Simulation summary

coesite (O2Si)
functional: r²SCAN
highest polar LO phonon frequency: 1264 cm-1

BaO6Ta2 (space group No. 55)
functional: r²SCAN
highest polar LO phonon frequency: 851 cm-1

MgMnO12P3Ti (space group No. 9)
functional: PBEsol+U
highest polar LO phonon frequency: 1236 cm-1

As2F12Mn (space group No. 122)
functional: r²SCAN+U and HSE06
highest polar LO phonon frequency: 778 cm-1

P2Rb2S6 (space group No. 71)
functional: r²SCAN and r²SCAN+rVV10
highest polar LO phonon frequency: 693 cm-1

MnO6PtTe (space group No. 163)
functional: r²SCAN+U and HSE06
highest polar LO phonon frequency: 684 cm-1

Y3TaO7 (space group P-1)
functional: r²SCAN
highest polar LO phonon frequency: 764 cm-1

CFO3RbSr (space group No. 187)
functional: r²SCAN
highest polar LO phonon frequency: 1521 cm-1

GeSe4Sn3 (space group No. 6)
functional: r²SCAN and r²SCAN+rVV10
highest polar LO phonon frequency: 217 cm-1

InGa3N4 (space group Cm)
functional: r²SCAN
highest polar LO phonon frequency: 715 cm-1

CuFeO6Y2 (space group No. 14)
functional: r²SCAN+U and HSE06
highest polar LO phonon frequency: 632 cm-1

Ba2GaO6Sb (space group No. 225)
functional: r²SCAN
highest polar LO phonon frequency: 671 cm-1

monazite-type O4SeSr
functional: r²SCAN
highest polar LO phonon frequency: 950 cm-1

CrPSSe3 (space group No. 12)
functional: r²SCAN+rVV10 and PBEsol+U
highest polar LO phonon frequency: 504 cm-1

MnSe5Zn4 (space group No. 8)
functional: r²SCAN and PBEsol+U
highest polar LO phonon frequency: 249 cm-1

BiS2Sc (space group No. 1)
functional: r²SCAN and r²SCAN+rVV10
highest polar LO phonon frequency: 384 cm-1

MgS4Zn3 (space group No. 215)
functional: r²SCAN
highest polar LO phonon frequency: 396 cm-1

Ba(O2)2 (space group P21/c)
functional: r²SCAN and HSE06
highest polar LO phonon frequency: 1216 cm-1

Cu2Ge4O13Sc2 (space group No. 11)
functional: r²SCAN and HSE06
highest polar LO phonon frequency: 1020 cm-1

Al2RuTi (space group No. 216)
functional: r²SCAN
highest polar LO phonon frequency: 386 cm-1

CuH10C10P2O2I (space group C2)
functional: r²SCAN and r²SCAN+rVV10
highest polar LO phonon frequency: 3554 cm-1

Ba2BiCa2SSb (space group No. 107)
functional: r²SCAN and r²SCAN+rVV10
highest polar LO phonon frequency: 398 cm-1

AlLi5S4 (space group No. 11)
functional: r²SCAN
highest polar LO phonon frequency: 518 cm-1

β-AlCl4Cu
functional: r²SCAN and r²SCAN+rVV10
highest polar LO phonon frequency: 522 cm-1

KCrP2S7 (space group C2)
functional: r²SCAN and HSE06
highest polar LO phonon frequency: 628 cm-1

BiIrP (space group No. 14)
functional: r²SCAN
highest polar LO phonon frequency: 413 cm-1

OSeZr (space group No. 198)
functional: r²SCAN
highest polar LO phonon frequency: 571 cm-1

AsO4Tl3 (space group No. 173)
functional: r²SCAN
highest polar LO phonon frequency: 811 cm-1

Ag2F8Sn (space group No. 12)
functional: r²SCAN and HSE06
highest polar LO phonon frequency: 615 cm-1

rhombohedral Ca3SiO5 (space group R3m)
functional: r²SCAN
highest polar LO phonon frequency: 996 cm-1

Cu6Se8TaV (space group No. 115)
functional: r²SCAN
highest polar LO phonon frequency: 354 cm-1

GeNi4O8Ti (space group No. 216)
functional: r²SCAN+U and HSE06
highest polar LO phonon frequency: 784 cm-1